Calculations on In3ZnCa [I4mm] with DFT (r2SCAN) yield an absorption of a small sphere in water (400 to 700 nm) of 9.2 μm²/μm³ and an absorption of a small sphere in water (700 to 1350 nm) of 4.1 μm²/μm³. With DFT (r2SCAN), we obtain for Ni12Y2Si7 [P-6] an absorption of a small sphere in water (400 to 700 nm) of 20 μm²/μm³ and an absorption of a small sphere in water (700 to 1350 nm) of 5.8 μm²/μm³. With DFT (r2SCAN), we obtain for Zn2PtBa [Cmcm] an absorption of a small sphere in water (400 to 700 nm) of 24 μm²/μm³ and an absorption of a small sphere in water (700 to 1350 nm) of 6.6 μm²/μm³. Calculations on ZrNi2Si [Cmcm] with DFT (r2SCAN) yield an absorption of a small sphere in water (400 to 700 nm) of 14 μm²/μm³ and an absorption of a small sphere in water (700 to 1350 nm) of 4.1 μm²/μm³. With DFT (r2SCAN), we obtain for Zr4C2BiAs [P-6m2] an absorption of a small sphere in water (400 to 700 nm) of 18 μm²/μm³ and an absorption of a small sphere in water (700 to 1350 nm) of 4.8 μm²/μm³. Calculations on Al6PdRhSr2 [R-3m] with DFT (r2SCAN) yield an absorption of a small sphere in water (400 to 700 nm) of 16 μm²/μm³ and an absorption of a small sphere in water (700 to 1350 nm) of 4.9 μm²/μm³. Calculations on Sc5RuZn4 [P4/mmm] with DFT (r2SCAN) yield an absorption of a small sphere in water (400 to 700 nm) of 17 μm²/μm³ and an absorption of a small sphere in water (700 to 1350 nm) of 7.6 μm²/μm³. With DFT (r2SCAN), we obtain for In2Pd2Y [P2_1/m] an absorption of a small sphere in water (400 to 700 nm) of 17 μm²/μm³ and an absorption of a small sphere in water (700 to 1350 nm) of 5.5 μm²/μm³. With r²SCAN+rVV10, we obtain for Bi2Pd4Ba3Sb2 [P-3m1] an absorption of a small sphere in water (400 to 700 nm) of 29 μm²/μm³ and an absorption of a small sphere in water (700 to 1350 nm) of 8.2 μm²/μm³. Calculations on GaRu2P [P4/mmm] with DFT (r2SCAN) yield an absorption of a small sphere in water (400 to 700 nm) of 8.7 μm²/μm³ and an absorption of a small sphere in water (700 to 1350 nm) of 8.1 μm²/μm³. Calculations on Al4IrRhSr2 [Amm2] with DFT (r2SCAN) yield an absorption of a small sphere in water (400 to 700 nm) of 30 μm²/μm³ and an absorption of a small sphere in water (700 to 1350 nm) of 6.2 μm²/μm³. With DFT (r2SCAN), we obtain for Cu4Y3B4C3 [I4/mmm] an absorption of a small sphere in water (400 to 700 nm) of 19 μm²/μm³ and an absorption of a small sphere in water (700 to 1350 nm) of 10 μm²/μm³. Calculations on Rh4InS8 [F-43m] with DFT (r2SCAN) yield an absorption of a small sphere in water (400 to 700 nm) of 10 μm²/μm³ and an absorption of a small sphere in water (700 to 1350 nm) of 2.4 μm²/μm³. With DFT (r2SCAN), we obtain for CuPt5Y4 [C2/m] an absorption of a small sphere in water (400 to 700 nm) of 16 μm²/μm³ and an absorption of a small sphere in water (700 to 1350 nm) of 6.7 μm²/μm³. With DFT (r2SCAN), we obtain for ordered HfGa0.5Al0.5 [P2_1/m] an absorption of a small sphere in water (400 to 700 nm) of 15 μm²/μm³ and an absorption of a small sphere in water (700 to 1350 nm) of 6.5 μm²/μm³. Calculations on Ir6MoHf [P4/mmm] with DFT (r2SCAN) yield an absorption of a small sphere in water (400 to 700 nm) of 7.4 μm²/μm³ and an absorption of a small sphere in water (700 to 1350 nm) of 2.7 μm²/μm³. With DFT (r2SCAN), we obtain for RuNbLaGe2 [I-4m2] an absorption of a small sphere in water (400 to 700 nm) of 12 μm²/μm³ and an absorption of a small sphere in water (700 to 1350 nm) of 5.1 μm²/μm³. With DFT (r2SCAN), we obtain for Ni9LaSi3 [C2/m] an absorption of a small sphere in water (400 to 700 nm) of 18 μm²/μm³ and an absorption of a small sphere in water (700 to 1350 nm) of 4.5 μm²/μm³. With DFT (r2SCAN), we obtain for Zn6RhCa2 [P-3m1] an absorption of a small sphere in water (400 to 700 nm) of 18 μm²/μm³ and an absorption of a small sphere in water (700 to 1350 nm) of 3.7 μm²/μm³. With DFT (r2SCAN), we obtain for GaPtNiY [P6_3mc] an absorption of a small sphere in water (400 to 700 nm) of 24 μm²/μm³ and an absorption of a small sphere in water (700 to 1350 nm) of 5.7 μm²/μm³. With DFT (r2SCAN), we obtain for AlGa2Zn5 [Pbam] an absorption of a small sphere in water (400 to 700 nm) of 4.4 μm²/μm³ and an absorption of a small sphere in water (700 to 1350 nm) of 0.91 μm²/μm³. Calculations on Rh2Nb5Ta4 [C2/m] with DFT (r2SCAN) yield an absorption of a small sphere in water (400 to 700 nm) of 13 μm²/μm³ and an absorption of a small sphere in water (700 to 1350 nm) of 3.0 μm²/μm³. With DFT (r2SCAN), we obtain for NbRhIn [P63/mmc] an absorption of a small sphere in water (400 to 700 nm) of 11 μm²/μm³ and an absorption of a small sphere in water (700 to 1350 nm) of 3.5 μm²/μm³. Calculations on ZrRh2Pd [P4/mmm] with DFT (r2SCAN) yield an absorption of a small sphere in water (400 to 700 nm) of 8.2 μm²/μm³ and an absorption of a small sphere in water (700 to 1350 nm) of 5.2 μm²/μm³. With DFT (r2SCAN), we obtain for Al4Cu4Sr3 [I-43m] an absorption of a small sphere in water (400 to 700 nm) of 21 μm²/μm³ and an absorption of a small sphere in water (700 to 1350 nm) of 5.2 μm²/μm³. With DFT (r2SCAN), we obtain for CaN2 [I4/mmm] an absorption of a small sphere in water (400 to 700 nm) of 42 μm²/μm³ and an absorption of a small sphere in water (700 to 1350 nm) of 4.7 μm²/μm³. Calculations on RhAgZn2 [P4/mmm] with DFT (r2SCAN) yield an absorption of a small sphere in water (400 to 700 nm) of 25 μm²/μm³ and an absorption of a small sphere in water (700 to 1350 nm) of 5.8 μm²/μm³. With r²SCAN+rVV10, we obtain for Hf4LaSe8 [R-3m] an absorption of a small sphere in water (400 to 700 nm) of 15 μm²/μm³ and an absorption of a small sphere in water (700 to 1350 nm) of 14 μm²/μm³. Calculations on Zr4IrGa [I422] with DFT (r2SCAN) yield an absorption of a small sphere in water (400 to 700 nm) of 16 μm²/μm³ and an absorption of a small sphere in water (700 to 1350 nm) of 4.2 μm²/μm³. Calculations on NiSiAsO [P4/nmm] with DFT (r2SCAN) yield an absorption of a small sphere in water (400 to 700 nm) of 16 μm²/μm³ and an absorption of a small sphere in water (700 to 1350 nm) of 6.0 μm²/μm³. Calculations on Sc3Al [P63/mmc] with DFT (r2SCAN) yield an absorption of a small sphere in water (400 to 700 nm) of 19 μm²/μm³ and an absorption of a small sphere in water (700 to 1350 nm) of 5.4 μm²/μm³. With DFT (r2SCAN), we obtain for FeNb3Ta4 [P4/mmm] an absorption of a small sphere in water (400 to 700 nm) of 15 μm²/μm³ and an absorption of a small sphere in water (700 to 1350 nm) of 4.0 μm²/μm³.